Simulation summary

According to HSE06 ΔSCF, a Zn atom (bonded to 3 O at 1.84 to 2.02 Å; 2.2 Å from the defect's centre; 7.0 Å into the amorphous In3GaZn2O8 from the other interface) at an O vacancy (charge +2; 6.8 Å into the amorphous In3GaZn2O8 from the interface) in a stack of all-amorphous Al2O3-on-In3GaZn2O8 stack (remark: atoms' shifts narrowly missed their lab check; one small model of the interface; includes a wider rearrangement of the stack; an unsure alignment) has a core-level Zn 2p binding-energy shift (relative to the mean line inside the amorphous In3GaZn2O8 without the defect) of 1.56 eV. According to LAK ΔSCF on r2SCAN geometries, a Zn atom (with a share of the trapped electrons; neighbours O at 1.93, 1.98 and 2.05 Å; nearest metal In at 2.63 Å; 2.48 Å from the defect) at interstitial H (charge -1; as a hydroxyl; nearest metals Zn at 2.5 Å, Zn at 2.5 Å, In at 2.6 Å, In at 2.9 Å and In at 3.1 Å) in amorphous InZnO_x (In/Zn = 1/1) (remark: not checked against measurements; a learned potential made the glass; it may ionize in a larger cell; metals trap two of the electrons, and in HSE06 such forms are almost never as stable as charge +1; includes a lasting rearrangement of the glass; without the cell's charged background, about 0.2 eV higher per unit of positive charge) has a core-level Zn 2p binding-energy shift (relative to its element's mean in the defect-free film) of -0.17 eV. According to r2SCAN ΔSCF, a metal with a share of the trapped electrons at interstitial H (charge -1; with two electrons trapped on metals) in amorphous 2:1:3 indium-gallium-zinc oxide (remark: not checked against measurements; a learned potential made the glass; without the cell's charged background, about 0.2 eV higher per unit of positive charge; most sites may ionize in a larger cell; some sites include a lasting rearrangement of the glass; most sites are probably less stable than at charge +1) has a core-level Zn 2p binding-energy shift (relative to its element's mean in the defect-free film, mean over 12 sites where that is Zn) of -0.12 eV, a core-level Zn 2p binding-energy shift (relative to its element's mean in the defect-free film, lowest of 12 sites where that is Zn) of -0.40 eV and a core-level Zn 2p binding-energy shift (relative to its element's mean in the defect-free film, highest of 12 sites where that is Zn) of 0.33 eV. At the r2SCAN ΔSCF level, Sc on the Zn site in zinc-blende ZnS (F-43m) (charge +1, atom: Zn with 4 S at 2.31 to 2.38 Å, 3.9 Å from the defect) (remark: such values missed their lab check, which had only other elements) shows a core-level Zn 2p binding-energy shift (relative to the perfect crystal) of 0.43 eV, an initial-state part of the Zn 2p shift (relative to the perfect crystal) of 0.45 eV and a final-state (screening) part of the Zn 2p shift (relative to the perfect crystal) of -0.02 eV. According to LAK ΔSCF on r2SCAN geometries, a Zn atom (neighbours O at 1.96, 2.00 and 2.01 Å; H at 1.60 Å; nearest metal Zn at 2.73 Å; 1.6 Å from the defect) at an O vacancy holding one H (charge -1; as H on metal; the missing O was bonded to 1 Ga and 2 Zn; nearest metals Zn at 1.6 Å, Ga at 1.7 Å, Zn at 2.1 Å, Zn at 3.2 Å and Ga at 3.3 Å) in amorphous In-Ga-Zn oxide (In:Ga:Zn = 1:1:2) (remark: not checked against measurements; a learned potential made the glass; it may ionize in a larger cell; metals trap two of the electrons, and in HSE06 such forms are almost never as stable as charge +1; without the cell's charged background, about 0.2 eV higher per unit of positive charge) has a core-level Zn 2p binding-energy shift (relative to its element's mean in the defect-free film) of -0.11 eV. According to r2SCAN ΔSCF, a Zn atom (neighbours O at 1.91, 1.97, 1.98 and 2.04 Å; nearest metal Zn at 2.77 Å; 3.56 Å from the defect) at interstitial H (charge +1; as a hydroxyl; nearest metals Ga at 2.5 Å, Zn at 2.6 Å, Zn at 2.7 Å, Ga at 2.8 Å and Zn at 3.0 Å) in amorphous GaZnO_x (Ga/Zn = 1/2) (remark: not checked against measurements; a learned potential made the glass; includes a lasting rearrangement of the glass; without the cell's charged background, about 0.2 eV higher per unit of positive charge) has a core-level Zn 2p binding-energy shift (relative to its element's mean in the defect-free film) of -0.21 eV. According to LAK ΔSCF on r2SCAN geometries, a Zn atom (neighbours O at 1.94, 1.98, 2.03 and 2.05 Å; nearest metal Zn at 2.97 Å) in amorphous InZnO_x (In/Zn = 1/2) (pristine, quenched model 5) (remark: not checked against measurements; a learned potential made the glass) has a core-level Zn 2p binding-energy shift (relative to its element's mean in the defect-free film) of 0.20 eV. At the r2SCAN ΔSCF level, a Zn atom (neighbours O at 1.93, 2.01 and 2.04 Å; H at 1.64 Å; nearest metal Zn at 2.92 Å; 1.64 Å from the defect) at an O vacancy holding two H (charge +2; as one H on metal and a hydroxyl; the missing O was bonded to 4 Zn; nearest metals Zn at 1.8 Å, Zn at 2.1 Å, Zn at 2.7 Å, Zn at 2.9 Å and Ga at 3.5 Å) in amorphous In-Ga-Zn oxide (In:Ga:Zn = 1:3:6) (remark: not checked against measurements; a learned potential made the glass; without the cell's charged background, about 0.2 eV higher per unit of positive charge) shows a core-level Zn 2p binding-energy shift (relative to its element's mean in the defect-free film) of 0.34 eV. According to HSE06 ΔSCF on r2SCAN geometries, a Zn atom (with a share of the trapped electrons; neighbours O at 2.05, 2.05 and 2.08 Å; nearest metal Ga at 2.59 Å; 1.52 Å from the defect) at an O vacancy with one H 2.4 Å away (charge -1; as H on metal; the missing O was bonded to 1 Ga and 2 Zn; the metals nearest to the vacant site are Zn at 1.5 Å, Ga at 1.6 Å, Zn at 1.6 Å, Zn at 3.5 Å and Ga at 3.6 Å) in low-density amorphous InGaZnO4 (5.24 g/cm³) (remark: not checked against measurements; a learned potential made the glass; metals trap two of the electrons, and in HSE06 such forms are almost never as stable as charge +1; without the cell's charged background, about 0.2 eV higher per unit of positive charge) has a core-level Zn 2p binding-energy shift (relative to its element's mean in the defect-free film) of -0.18 eV. According to HSE06 ΔSCF on r2SCAN geometries, the metal atom (of those within 4 Å) whose 1s level changes most at interstitial H (charge +1) in amorphous 1:2:1 indium-gallium-zinc oxide (remark: not checked against measurements; a learned potential made the glass; without the cell's charged background, about 0.2 eV higher per unit of positive charge; some sites include a lasting rearrangement of the glass) has a core-level Zn 2p binding-energy shift (relative to its element's mean in the defect-free film, highest of 13 sites where that is Zn) of 0.97 eV. According to LAK ΔSCF on r2SCAN geometries, a Zn atom (neighbours O at 1.91, 1.92, 2.11 and 2.11 Å; nearest metal Ga at 2.77 Å) in amorphous GaZnO_x (Ga/Zn = 1/1) (pristine, quenched model 4) (remark: not checked against measurements; a learned potential made the glass) has a core-level Zn 2p binding-energy shift (relative to its element's mean in the defect-free film) of 1.05 eV. According to HSE06 ΔSCF on r2SCAN geometries, a Zn atom (neighbours O at 1.92, 1.97 and 2.14 Å; H at 1.61 Å; nearest metal Ga at 2.97 Å; 1.61 Å from the defect) at an O vacancy holding one H (charge -1; as H on metal; the missing O was bonded to 1 In, 1 Ga and 1 Zn; nearest metals Ga at 1.5 Å, Zn at 1.9 Å, In at 2.0 Å, Zn at 3.4 Å and Zn at 3.7 Å) in amorphous In-Ga-Zn oxide (In:Ga:Zn = 2:1:2) (remark: not checked against measurements; a learned potential made the glass; it may ionize in a larger cell; metals trap two of the electrons, and in HSE06 such forms are almost never as stable as charge +1; without the cell's charged background, about 0.2 eV higher per unit of positive charge) has a core-level Zn 2p binding-energy shift (relative to its element's mean in the defect-free film) of 0.28 eV. According to LAK ΔSCF on r2SCAN geometries, a Zn atom (neighbours O at 1.90, 1.93 and 2.01 Å; H at 1.82 Å; nearest metal Zn at 2.85 Å; 1.82 Å from the defect) at an O vacancy holding one H (charge +1; as H on metal; the missing O was bonded to 2 In and 2 Zn; nearest metals Zn at 2.0 Å, In at 2.2 Å, Zn at 2.3 Å, In at 2.4 Å and In at 2.8 Å) in amorphous InZnO_x (In/Zn = 1/5) (remark: not checked against measurements; a learned potential made the glass; without the cell's charged background, about 0.2 eV higher per unit of positive charge) has a core-level Zn 2p binding-energy shift (relative to its element's mean in the defect-free film) of -0.08 eV. According to LAK ΔSCF on r2SCAN geometries, a Zn atom (neighbours O at 2.04, 2.07, 2.09, 2.12 and 2.12 Å; nearest metal Zn at 2.99 Å) in amorphous InZnO_x (In/Zn = 1/3) (pristine, quenched model 7) (remark: not checked against measurements; a learned potential made the glass) has a core-level Zn 2p binding-energy shift (relative to its element's mean in the defect-free film) of -0.02 eV. At the LAK ΔSCF on r2SCAN geometries level, a Zn atom (neighbours O at 1.97, 2.00 and 2.15 Å; H at 1.60 Å; nearest metal Zn at 2.77 Å; 1.6 Å from the defect) at interstitial H (charge -1; as H on metal; nearest metals Zn at 1.6 Å, Zn at 1.7 Å, In at 3.1 Å, In at 3.4 Å and Zn at 3.4 Å) in amorphous 5:1:6 indium-gallium-zinc oxide (remark: not checked against measurements; a learned potential made the glass; usually not the lowest form at this charge; includes a lasting rearrangement of the glass; without the cell's charged background, about 0.2 eV higher per unit of positive charge) shows a core-level Zn 2p binding-energy shift (relative to its element's mean in the defect-free film) of 0.75 eV. At the HSE06 ΔSCF level, a Zn atom (bonded to 3 O at 2.03 to 2.10 Å and 1 C at 2.05 Å; bonded to the added C; 1.1 Å into the amorphous InGaZn4O7 from the interface) at C on O's site with added H (charge -1; 1.6 Å into the amorphous InGaZn4O7 from the interface) in a stack of amorphous Al2O3 on amorphous InGaZn4O7 (remark: atoms' shifts narrowly missed their lab check; one small model of the interface) shows a core-level Zn 2p binding-energy shift (relative to the mean line inside the amorphous InGaZn4O7 without the defect) of -0.64 eV. According to HSE06 ΔSCF on r2SCAN geometries, a Zn atom (neighbours O at 1.85, 1.97, 1.99 and 2.07 Å; nearest metal Ga at 2.79 Å) in amorphous 1:4:1 indium-gallium-zinc oxide (pristine, quenched model 7) (remark: not checked against measurements; a learned potential made the glass) has a core-level Zn 2p binding-energy shift (relative to its element's mean in the defect-free film) of 0.21 eV. According to LAK ΔSCF on r2SCAN geometries, a Zn atom (with a share of the trapped electrons; neighbours O at 1.98, 2.04 and 2.09 Å; nearest metal Zn at 2.44 Å; 2.46 Å from the defect) at interstitial H (charge -1; as a hydroxyl; nearest metals Zn at 2.4 Å, Zn at 2.5 Å, Zn at 2.5 Å, Zn at 2.8 Å and Zn at 3.1 Å) in amorphous GaZnO_x (Ga/Zn = 1/5) (remark: not checked against measurements; a learned potential made the glass; it may ionize in a larger cell; metals trap two of the electrons, and in HSE06 such forms are almost never as stable as charge +1; without the cell's charged background, about 0.2 eV higher per unit of positive charge) has a core-level Zn 2p binding-energy shift (relative to its element's mean in the defect-free film) of -0.57 eV. According to r2SCAN ΔSCF, a vacancy of Se in zinc-blende ZnSe (F-43m) (charge +2, atom: Zn with 3 Se at 2.37 Å, 3.1 Å from the defect) (remark: such values missed their lab check, which had only other elements) has a core-level Zn 2p binding-energy shift (relative to the perfect crystal) of 1.20 eV, an initial-state part of the Zn 2p shift (relative to the perfect crystal) of 1.15 eV and a final-state (screening) part of the Zn 2p shift (relative to the perfect crystal) of 0.05 eV. According to r2SCAN ΔSCF, a Zn atom (neighbours O at 1.87, 1.94 and 2.01 Å; H at 1.63 Å; nearest metal Ga at 3.00 Å; 1.63 Å from the defect) at interstitial H (charge -1; as H on metal; nearest metals Zn at 1.6 Å, Zn at 1.7 Å, Zn at 2.8 Å, Ga at 3.0 Å and Zn at 3.1 Å) in amorphous GaZnO_x (Ga/Zn = 2/1) (remark: not checked against measurements; a learned potential made the glass; usually not the lowest form at this charge; without the cell's charged background, about 0.2 eV higher per unit of positive charge) has a core-level Zn 2p binding-energy shift (relative to its element's mean in the defect-free film) of -0.30 eV. At the LAK ΔSCF on r2SCAN geometries level, a Zn atom (neighbours O at 1.95, 1.96 and 2.00 Å; H at 1.58 Å; nearest metal Zn at 2.81 Å; 1.58 Å from the defect) at an O vacancy with one H 4.2 Å away (charge -1; as H on metal; the missing O was bonded to 4 Zn; the metals nearest to the vacant site are Zn at 1.5 Å, Zn at 1.7 Å, In at 2.1 Å, Zn at 2.7 Å and Zn at 3.3 Å) in amorphous In-Ga-Zn oxide (In:Ga:Zn = 1:1:4) (remark: not checked against measurements; a learned potential made the glass; it may ionize in a larger cell; metals trap two of the electrons, and in HSE06 such forms are almost never as stable as charge +1; without the cell's charged background, about 0.2 eV higher per unit of positive charge) shows a core-level Zn 2p binding-energy shift (relative to its element's mean in the defect-free film) of -0.20 eV.